First-principles data

We ran DD-r²SCANH+SOC on Bi₂Sb₄O₈Te (space group P-1) and found that its calculated band gap is 2.4 eV.